Simulation summary

GGA-PBEsol run on Os2B3 (P63/mmc), (10-10) surface, 5.1 Å film finished: WF = 5.28 eV
HSE06 hybrid DFT run on RhCoP (P4/nmm), (100) surface, 19.2 Å film finished: WF = 4.99 eV
r2SCAN+SOC run on (101)-oriented SnV₈ surface (No. 139), slab thickness = 11.5 Å finished: WF = 3.65 eV
HSE12s run on (001)-oriented WTi₃ surface (No. 63), slab thickness = 6.6 Å finished: WF = 4.43 eV